Calculated properties

According to transition-state theory on optB88-vdW//r2SCAN+rVV10, the reaction [C4H9S]* + Mo(CO)6 → [C4H9S]Mo(CO)5* + CO at a full inhibitor layer of butanethiol (bound by BuSH → C4H9S* + ½ H2; 5.6 per nm²), less one molecule per cell, on TiN (100), bare (1.78 nm² cell, gas at 10 Pa) (remark: not checked against measurements; an unconfirmed saddle; the reference layer relaxed to a lower form; with estimated vibrations) has an Arrhenius E<sub>a</sub> of the reaction from the adsorbed state at 250 °C of 2.63 eV, a base-10 logarithm of the unimolecular rate constant from the adsorbed state in s⁻¹ at 250 °C of -14.7, a decadic logarithm of the reverse reaction rate constant, k in s⁻¹, at 250 °C of 4.1 and a log10 of the reaction probability at 250 °C of -26.8.

At the transition-state theory on rev-vdW-DF2//r2SCAN+rVV10 level, the reaction MoO2Cl2 → MoO2Cl* + Cl* at a full inhibitor layer of (dimethylamino)trimethylsilane (bound by SiMe3(NMe2) + H* → SiC3H9* + C2H7N; 3.1 per nm²) on hydroxylated monoclinic HfO2(-111), with 2.3 terminal OH and 2.3 bridging OH per nm² (1.31 nm² cell, gas at 10 Pa) (remark: not checked against measurements; from a constrained structure, not a true saddle; in the adsorbed product the ligand only bridges to the surface; the top may be a constrained point on the way into the layer; the top of the way in, as none of the reaction's own was located; with estimated vibrations) shows a decadic logarithm of the reverse reaction rate constant, k in s⁻¹, at 400 °C of 6.1.

At the transition-state theory on optB88-vdW//r2SCAN+rVV10 level, bis(ethylcyclopentadienyl)ruthenium adsorbed on a full inhibitor layer of octylphosphonic acid (bound by OctPO3H2 + OH* → PC8H18O3* + H2O; 4.1 per nm²), less one molecule per cell, on amorphous SiO<sub>2</sub> with 4.1 OH/nm² (1.45 nm² cell) (remark: not checked against measurements; one patch of a glass that a learned potential made; the reference layer relaxed to a lower form; the slab has a lower form; with estimated vibrations) shows an activation energy of non-dissociative desorption at 250 °C (Arrhenius) of 0.90 eV, a lg(k<sub>des</sub>/s⁻¹), molecular desorption, T = 150 °C of 7.5, a lg(k<sub>des</sub>/s⁻¹), molecular desorption, T = 250 °C of 9.6 and a lg(k<sub>des</sub>/s⁻¹), molecular desorption, T = 350 °C of 11.0.

According to transition-state theory on r2SCAN+rVV10, the reaction Hf(NMe2)4 → C8H23HfN4* + H* (by C-H scission; Hf(NMe2)4 = tetrakis(dimethylamido)hafnium) at a full inhibitor layer of octylphosphonic acid (bound by OctPO3H2 → PC8H18O3* + ½ H2; 5.4 per nm²) on bare tungsten(110) (1.48 nm² cell, gas at 10 Pa) (remark: not checked against measurements; a surface atom is drawn up, over an unknown barrier; from a constrained structure, not a true saddle; its electronic state is in doubt; with estimated vibrations) has a log10(A / s⁻¹) for the reaction from the adsorbed state at 250 °C of 8.5 and a base-10 logarithm of the unimolecular rate constant from the adsorbed state in s⁻¹ at 250 °C of -116.0.

According to transition-state theory on rev-vdW-DF2//r2SCAN+rVV10, the reaction Ru(tmm)(CO)3 → Ru(tmm)(CO)3* (between the inhibitors; Ru(tmm)(CO)3 = tricarbonyl(trimethylenemethane)ruthenium) at a full inhibitor layer of acetone (bound by acetone → C3H5O* + ½ H2; 4.4 per nm²), less one molecule per cell, on bare ruthenium(0001) (1.57 nm² cell, gas at 10 Pa) (remark: not checked against measurements; a lower path may exist; from a constrained structure, not a true saddle; the inhibitors move aside, over an unknown barrier; the top may be a constrained point on the way into the layer; with estimated vibrations) has a log10(r<sub>net</sub> / s⁻¹) per site at 150 °C, competing reactions neglected of -3.6, a log10(r<sub>net</sub> / s⁻¹) per site at 250 °C, competing reactions neglected of -3.1 and a log10(r<sub>net</sub> / s⁻¹) per site at 350 °C, competing reactions neglected of -2.7.

At the transition-state theory on optB88-vdW//r2SCAN+rVV10 level, H2 adsorbed on β-Si3N4(0001) with 6.0 OH and 6.0 NH per nm², carrying the product of O-H* + MoCp2H2 → O-MoH(C5H5)2* + H2 (1.50 nm² cell, gas at 10 Pa) (remark: not checked against measurements; the slab has a lower form) shows a log10 θ<sub>mol</sub>,eq (fractional, non-reactive) at 250 °C of -7.2.

According to transition-state theory on rev-vdW-DF2//r2SCAN+rVV10, the reaction C4H9S* → C4H9* + S* at a full inhibitor layer of butanethiol (bound by BuSH → C4H9S* + ½ H2; 5.9 per nm²) on bare molybdenum(110) (1.54 nm² cell) (remark: r2SCAN+rVV10 missed its lab check on layers' densities and losses; a structure isn't fully relaxed; the products may lie far above their lowest places; with estimated vibrations) has a decadic logarithm of the reverse reaction rate constant, k in s⁻¹, at 250 °C of 3.4.

According to transition-state theory on optB88-vdW//r2SCAN+rVV10, the reaction [C6H6N]* + Si2Cl6 → Cl* + [C6H6N]Si(SiCl3)Cl2 at a full inhibitor layer of aniline (bound by aniline → C6H6N* + ½ H2; 5.4 per nm²) on bare copper(111) (1.48 nm² cell, gas at 10 Pa) (remark: not checked against measurements; a surface atom is drawn up, over an unknown barrier; with estimated vibrations) has an E<sub>A</sub> (Arrhenius) for volatile product desorption at 400 °C of 1.02 eV and a decadic logarithm of the rate constant for release of the gaseous product from the surface in s⁻¹ at 400 °C of 10.4.

According to transition-state theory on optB88-vdW//r2SCAN+rVV10, the reaction CoCp(CO)2 → C7H4CoO2* + H* (by C-H scission; CoCp(CO)2 = dicarbonyl(cyclopentadienyl)cobalt) on bare cobalt(0001) (0.84 nm² cell, gas at 10 Pa) (remark: r2SCAN+rVV10 missed its lab check on sticking probabilities; other bonds change too; with estimated vibrations) has a decadic logarithm of the reverse reaction rate constant, k in s⁻¹, at 250 °C of 9.3.